DFT results

Compound, Case, Theory, Remark, Transition level above valence band of monoclinic HfO2 (-3/-4) [eV]
complex of one oxygen vacancy and 2 hydrogen atoms near the m-HfO2(001)/a-SiO2 interface, at a depth of 5.9 Å in monoclinic HfO2 from interface 1, HISS, one site in one model; a metastable level in HSE06; an unsure charge correction; its depth differs with its charge; the same calculation in HSE06 missed its lab check, 6.38